DFT results

We ran r2SCAN+D3(BJ) on AgGaSSe (space group R3m, #160) and found that its density of states within about 0.2 eV of the Fermi level is 0.380 states/eV per atom.
We ran DFT (PBE) on a 2D sheet of HfMoSe₄ and found that its density of states within about 0.2 eV of the Fermi level is 0.522 states/eV per atom.
We ran DFT (PBEsol) on TiP-type HfP (remark: doubtful: the average over energy may be far from the value at the Fermi level itself, and can even change the other way) and found that its density of states within about 0.2 eV of the Fermi level is 0.246 states/eV per atom.
We ran DFT (PBEsol) on AuPd (space group R3̄m, #166) (+0.8% equibiaxial strain in (0001)) and found that its density of states within about 0.2 eV of the Fermi level is 0.660 states/eV per atom, its mean Fermi velocity is 5.020 10⁵ m/s, its energy relative to the unstrained cell is 1.649 meV/atom and its mean in-plane stress, positive in tension is 2.059 GPa.
We ran DFT-LDA on ordered HfSe₀.₅Te₁.₅ (space group P3m1, #156) and found that its density of states within about 0.2 eV of the Fermi level is 0.305 states/eV per atom.
When CoFe (space group Amm2, #38) (ε_biax = +2.4% in the (100) plane, all other strains zero) is calculated with DFT (PBEsol), the density of states within about 0.2 eV of the Fermi level is 0.920 states/eV per atom, the spin polarisation near the Fermi level is -64.19 %, the largest spin moment on one atom is 2.674 μB and the mean in-plane stress, positive in tension is 10.89 GPa. Experimentally, unstrained CoFe (Pm-3m) has an ordered moment of 2.8 μB (for Fe, ordered alloy, approximate, neutron diffraction and magnetization).
When Mo₂S₆Ti (space group C2/m, #12) (using the Hf₂TiS₆ cell parameters) is calculated with rev-vdW-DF2, the density of states within about 0.2 eV of the Fermi level is 0.401 states/eV per atom.
When Ga₂GeTe₄ (space group R3m, #160) is calculated with r2SCAN meta-GGA (remark: doubtful), the density of states within about 0.2 eV of the Fermi level is 0.229 states/eV per atom.